Simulation summary

SrZnAl (Pnma) by DFT (r2SCAN) → energy of formation -0.27 eV/atom
Bi1 I2 Mg1 (R-3m) by hybrid DFT (HSE06) → calculated band gap 1.04 eV
F7 K1 Lu2 (Cmmm) by DFT (r2SCAN) → density 5.40 g/cm³, energy above competing phases 33 meV/atom, cohesive energy 5.69 eV/atom
CdGaSbTe (R3m) by r2SCAN+rVV10 → energy of formation -0.32 eV/atom
C2 Mg1 O6 Pb1 (R-3) by hybrid DFT (HSE06) → calculated least direct gap 5.95 eV
HgZn3O4 (C2) by r2SCAN+rVV10 → density 7.27 g/cm³, energy above competing phases 39 meV/atom, cohesive energy 3.47 eV/atom
Cl2 Pb1 Te2 Tl1 (P-1) by r2SCAN+rVV10 → energy of formation -0.81 eV/atom
ordered MgIn0.5Ga1.5 (Cmmm) by DFT (r2SCAN) → net moment 0.00 μB/atom
Hf2 O7 Rb2 Sn1 (P-1) by DFT (r2SCAN) → net moment 0.00 μB/atom
Cd2 Cl5 Zr1 (I4/m) by r2SCAN+D4 → width of the clear window above the lowest plasmon 1.93 eV, width of the hyperbolic range of photon energy 1.50 eV, chroma C* 8, lightness L* 42, redness a* 7, yellowness b* -4
K16 O9 (Immm) by r2SCAN with independent particles and HSE06's gap, at long wavelengths → long-wave birefringence by independent particles 0.022, long-wave refractive index by independent particles 1.68
Mg1 Pt2 Sc1 (P4/mmm) by DFT (r2SCAN) → share of sunlight that a flat surface absorbs 35 %, plasmonic quality −ε1/ε2 at 633 nm 0.30, reflectance at 633 nm 64 %, transmittance of daylight through a film 10 nm thick 25 %, contrast of the reflectance between polarisations at 633 nm 5 points, ratio of the second-greatest to the greatest of the three principal plasma energies 1